1. second transition state in the aqueous cleavage of the Si-Si bond of SiH2(SiH3)-SiH3 (a cluster model of silicon) by HF2⁻ with NH4⁺, 3 further explicit waters, etchant at 1 mol/L, its parts already together, associative path; at this point: Si-Si breaks and H transfer: B3LYP-D4/C-PCM Si-Si distance (bond to the leaving group) 2.630 Å, magnitude of the imaginary frequency 139 cm-1
2. second intermediate in the aqueous cleavage of the Si-Si bond of Si(SiH3)2(OH)-SiH3 (a cluster model of silicon) by HF2⁻, 1 further explicit water, etchant at 1 mol/L, associative path; at this point: with the bond broken and a new group on the center: B3LYP-D4/C-PCM Si-Si distance (bond to the leaving group) 4.048 Å, Si-F distance (new bond) 1.648 Å, angle between the new bond and the bond to the leaving group 104 degrees
3. gas-phase reaction SiCl(CH3)3 + Si(OH)3(Si(OH)3) → Si(CH3)3(Si(OH)3) + SiCl(OH)3, second reactant: a molecular model of an oxygen vacancy, which is an Si-Si bond; surface modeled: silica: ωB97X-D3(BJ) Si-Si distance (new bond in the first product) 2.32 Å, Si-Si Mayer bond order (new bond in the first product) 0.89, Hirshfeld charge on the Si at the reaction site in the first product 0.29 e, Si-Cl distance (new bond in the second product) 2.06 Å, Si-Cl Mayer bond order (new bond in the second product) 1.13, Hirshfeld charge on the Si in the second product 0.52 e
4. the fourth transition state in the aqueous cleavage of the Si-Si bond of SiH2(OH)-SiF3 (a cluster model of silicon) by HF2⁻, 3 further explicit waters, etchant at 1 mol/L, associative path; at this point: H transfer: B3LYP-D4/C-PCM Si-Si distance (bond to the leaving group) 4.483 Å, magnitude of the imaginary frequency 929 cm-1
5. the transition state in the aqueous oxidation of the Si-Si bond of SiH2(SiH3)-SiH3 (a cluster model of silicon) by H2O2 with HF, 3 further explicit waters, etchant at 1 mol/L, its parts already together, one-step oxidation; at this point: 2 Si-O bonds form, Si-Si breaks, O-O breaks and 2 H transfers: B3LYP-D4/C-PCM Si-Si distance (bond to the leaving group) 2.453 Å, magnitude of the imaginary frequency 553 cm-1, Si-O distance (forming bond) 2.590 Å, angle between the forming bond and the bond to the leaving group 43 degrees
6. the second transition state in the aqueous cleavage of the Si-Si bond of SiF3-SiH3 (a cluster model of silicon) by F⁻, 3 further explicit waters, etchant at 1 mol/L, associative path; at this point: Si-O forms: B3LYP-D4/C-PCM Si-Si distance (bond to the leaving group) 2.357 Å, magnitude of the imaginary frequency 66 cm-1, Si-O distance (forming bond) 2.647 Å, angle between the forming bond and the bond to the leaving group 80 degrees
7. fourth transition state in the aqueous cleavage of the Si-Si bond of Si(OH)3-SiH2OH (a cluster model of silicon) by water, 3 further explicit waters, in pure water, associative path; at this point: 3 H transfers: B3LYP-D4/C-PCM Si-Si distance (bond to the leaving group) 3.860 Å, magnitude of the imaginary frequency 882 cm-1
8. the intermediate in the aqueous cleavage of the Si-Si bond of SiF-Si under the dimer of a nine-atom cage cut from Si(100) and capped with H (a cluster model of silicon) by water, 3 further explicit waters, in pure water, direct path with no adduct; at this point: with the bond broken and a new group on the center: B3LYP-D4/C-PCM Si-Si distance (bond to the leaving group) 3.953 Å, Si-O distance (new bond) 1.661 Å, angle between the new bond and the bond to the leaving group 51 degrees
9. first transition state in the aqueous cleavage of the Si-Si bond of Si(NH2)3-SiH3 (a cluster model of silicon-rich nitride) by HF, 3 further explicit waters, etchant at 1 mol/L, associative path; at this point: Si-O forms: B3LYP-D4/C-PCM Si-Si distance (bond to the leaving group) 2.337 Å, magnitude of the imaginary frequency 67 cm-1, Si-O distance (forming bond) 2.503 Å, angle between the forming bond and the bond to the leaving group 78 degrees
10. first intermediate in the aqueous cleavage of the Si-Si bond of Si(OSiH3)3-SiH3 (a cluster model of silicon under its native oxide) by OH⁻, 3 further explicit waters, etchant at 1 mol/L, associative path; at this point: adduct: B3LYP-D4/C-PCM Si-Si distance (bond to the leaving group) 2.350 Å
11. first transition state in the aqueous cleavage of the Si-Si bond of Si(SiH3)(OH)2-SiH3 (a cluster model of silicon) by HF with HCl, 3 further explicit waters, etchant at 1 mol/L, its parts already together, associative path; at this point: Si-F forms and H transfer: B3LYP-D4/C-PCM Si-Si distance (bond to the leaving group) 2.387 Å, magnitude of the imaginary frequency 142 cm-1, Si-F distance (forming bond) 2.116 Å, angle between the forming bond and the bond to the leaving group 178 degrees
12. the first intermediate in the aqueous cleavage of the Si-Si bond of SiH2(OH)-SiF3 (a cluster model of silicon) by OH⁻, 3 further explicit waters, etchant at 1 mol/L, associative path; at this point: adduct: B3LYP-D4/C-PCM Si-Si distance (bond to the leaving group) 2.561 Å
13. intermediate in the aqueous cleavage of the Si-Si bond of SiH-Si under the dimer of a nine-atom cage cut from Si(100) and capped with H (a cluster model of silicon) by F⁻, 3 further explicit waters, etchant at 1 mol/L, direct path with no adduct; at this point: with the bond broken and a new group on the center: B3LYP-D4/C-PCM Si-Si distance (bond to the leaving group) 3.663 Å, Si-F distance (new bond) 1.684 Å, angle between the new bond and the bond to the leaving group 168 degrees
14. third transition state in the aqueous cleavage of the Si-Si bond of SiF-Si across the dimer of a nine-atom cage cut from Si(100) and capped with H (a cluster model of silicon) by HF2⁻, 3 further explicit waters, etchant at 1 mol/L, associative path; at this point: Si-O forms and 2 H transfers: B3LYP-D4/C-PCM Si-Si distance (bond to the leaving group) 4.685 Å, magnitude of the imaginary frequency 945 cm-1, Si-O distance (forming bond) 2.769 Å, angle between the forming bond and the bond to the leaving group 39 degrees
15. first intermediate in the aqueous cleavage of the Si-Si bond of SiHF-Si on an edge of a ten-atom cage cut from silicon and capped with H, as on a (100) face (a cluster model of silicon) by HF, 3 further explicit waters, etchant at 1 mol/L, associative path; at this point: adduct: B3LYP-D4/C-PCM Si-Si distance (bond to the leaving group) 2.355 Å
16. second transition state in the aqueous cleavage of the Si-Si bond of Si(OH)-Si under the dimer of a nine-atom cage cut from Si(100) and capped with H (a cluster model of silicon) by F⁻, 3 further explicit waters, etchant at 1 mol/L, associative path; at this point: Si-Si breaks: B3LYP-D4/C-PCM Si-Si distance (bond to the leaving group) 3.454 Å, magnitude of the imaginary frequency 63 cm-1
17. second intermediate in the aqueous cleavage of the Si-Si bond of SiH2(OH)-SiH2OH (a cluster model of silicon) by HF2⁻, 3 further explicit waters, etchant at 1 mol/L, associative path; at this point: with the bond broken and a new group on the center: B3LYP-D4/C-PCM Si-Si distance (bond to the leaving group) 4.162 Å, Si-F distance (new bond) 1.631 Å, angle between the new bond and the bond to the leaving group 99 degrees
18. first transition state in the aqueous cleavage of the Si-Si bond of SiH2-Si on an edge of a ten-atom cage cut from silicon and capped with H, as on a (100) face (a cluster model of silicon) by HF2⁻, 3 further explicit waters, etchant at 1 mol/L, associative path; at this point: Si-F forms and 2 H transfers: B3LYP-D4/C-PCM Si-Si distance (bond to the leaving group) 2.347 Å, magnitude of the imaginary frequency 164 cm-1, Si-F distance (forming bond) 2.174 Å, angle between the forming bond and the bond to the leaving group 85 degrees
19. the first intermediate in the aqueous oxidation of the Si-Si bond of Si(OH)3-SiH3 (a cluster model of silicon) by H2O2, 2 further explicit waters, etchant at 1 mol/L, multistep oxidation; at this point: adduct: B3LYP-D4/C-PCM Si-Si distance (bond to the leaving group) 2.374 Å
20. third transition state in the aqueous cleavage of the Si-Si bond of Si(OH)-Si at a corner of a ten-atom cage cut from silicon and capped with H, as on a (111) face (a cluster model of silicon) by HF, 3 further explicit waters, etchant at 1 mol/L, associative path; at this point: 2 H transfers: B3LYP-D4/C-PCM Si-Si distance (bond to the leaving group) 4.124 Å, magnitude of the imaginary frequency 688 cm-1
21. third transition state in the aqueous oxidation of the Si-Si bond of Si(OSiH3)(SiH3)2-SiH3 (a cluster model of silicon under its native oxide) by HO2⁻, 3 further explicit waters, etchant at 1 mol/L, multistep oxidation; at this point: Si-O forms, Si-Si breaks and O-O breaks: B3LYP-D4/C-PCM Si-Si distance (bond to the leaving group) 2.503 Å, magnitude of the imaginary frequency 334 cm-1
22. first intermediate in the aqueous cleavage of the Si-Si bond of SiH2(OH)-SiF3 (a cluster model of silicon) by F⁻, 3 further explicit waters, etchant at 1 mol/L, associative path; at this point: adduct: B3LYP-D4/C-PCM Si-Si distance (bond to the leaving group) 2.574 Å, Si-F distance (new bond) 1.715 Å, angle between the new bond and the bond to the leaving group 177 degrees
23. first transition state in the aqueous oxidation of the Si-Si bond of SiF-Si at a corner of a ten-atom cage cut from silicon and capped with H, as on a (111) face (a cluster model of silicon) by HO2⁻, 3 further explicit waters, etchant at 1 mol/L, multistep oxidation; at this point: Si-O forms and H transfer: B3LYP-D4/C-PCM Si-Si distance (bond to the leaving group) 2.347 Å, magnitude of the imaginary frequency 424 cm-1, Si-O distance (forming bond) 2.306 Å, angle between the forming bond and the bond to the leaving group 86 degrees
24. third transition state in the aqueous cleavage of the Si-Si bond of Si(OH)3-SiH2OH (a cluster model of silicon) by OH⁻, 3 further explicit waters, etchant at 1 mol/L, associative path; at this point: H transfer: B3LYP-D4/C-PCM Si-Si distance (bond to the leaving group) 4.081 Å, magnitude of the imaginary frequency 1045 cm-1
25. second intermediate in the aqueous cleavage of the Si-Si bond of Si(SiH3)F2-SiH3 (a cluster model of silicon) by water, 3 further explicit waters, in pure water, associative path; at this point: with the bond broken and a new group on the center: B3LYP-D4/C-PCM Si-Si distance (bond to the leaving group) 4.157 Å, Si-O distance (new bond) 1.621 Å, angle between the new bond and the bond to the leaving group 45 degrees
26. the transition state of the gas-phase oxidative addition RhCl(CO)2 + Si2H6 → Rh(SiH3)2Cl(CO)2, singlet path: ωB97X-D3(BJ) Si-Si distance (breaking bond) 2.44 Å, Si-Si Mayer bond order (breaking bond) 0.70, Rh-Si distance (shorter forming bond) 2.43 Å, Rh-Si Mayer bond order (shorter forming bond) 0.46, Rh-Si distance (longer forming bond) 2.59 Å, Rh-Si Mayer bond order (longer forming bond) 0.41
27. first intermediate in the aqueous cleavage of the Si-Si bond of SiH2(OH)-Si(GeH3)3 (a cluster model of SiGe) by OH⁻, 3 further explicit waters, etchant at 1 mol/L, associative path; at this point: adduct: B3LYP-D4/C-PCM Si-Si distance (bond to the leaving group) 2.388 Å
28. third transition state in the aqueous cleavage of the Si-Si bond of Si(SiH3)(CH3)(OH)-SiH3 (a cluster model of silicon with carbon) by F⁻, 3 further explicit waters, etchant at 1 mol/L, associative path; at this point: H transfer: B3LYP-D4/C-PCM Si-Si distance (bond to the leaving group) 4.089 Å, magnitude of the imaginary frequency 982 cm-1
29. first transition state in the aqueous oxidation of the Si-Si bond of Si(SiH3)2(OH)-SiH3 (a cluster model of silicon) by HO2⁻, no further explicit waters, etchant at 1 mol/L, multistep oxidation; at this point: Si-O forms and H transfer: B3LYP-D4/C-PCM Si-Si distance (bond to the leaving group) 2.354 Å, magnitude of the imaginary frequency 163 cm-1, Si-O distance (forming bond) 2.782 Å, angle between the forming bond and the bond to the leaving group 173 degrees
30. the second intermediate in the aqueous cleavage of the Si-Si bond of SiF3-Si(SiH3)3 (a cluster model of silicon) by OH⁻, 3 further explicit waters, etchant at 1 mol/L, associative path; at this point: with the bond broken and a new group on the center: B3LYP-D4/C-PCM Si-Si distance (bond to the leaving group) 4.782 Å, Si-O distance (new bond) 1.576 Å, angle between the new bond and the bond to the leaving group 63 degrees
31. second transition state in the aqueous cleavage of the Si-Si bond of Si(OH)3-SiH3 (a cluster model of silicon) by HF2⁻, 3 further explicit waters, etchant at 1 mol/L, associative path; at this point: Si-Si breaks and H transfer: B3LYP-D4/C-PCM Si-Si distance (bond to the leaving group) 3.398 Å, magnitude of the imaginary frequency 74 cm-1
32. gaseous Si(SiH3)⁻, triplet, anion of: (silyl)silicon: ωB97X-D3(BJ) Si-Si distance 2.341 Å